Within r2SCAN, a (100) slab of NaSr3Sb2H in Immm (9.4 Å thin film) is found to have an IP of 2.5 eV. The (010) surface of BiAlTe3 in P21/m (12.4 Å film) was studied in LDA, where its IP equals 5.4 eV. Within r2SCAN+D3(BJ), an ultrathin sheet of Hf2ZrTiSe8 in C2/m (2 ML) is found to have an IP of 5.8 eV. The (11-20) surface of PbMn2Cl6 in P-31m (9.7 Å film) was studied in r2SCAN+rVV10, where its IP equals 6.5 eV.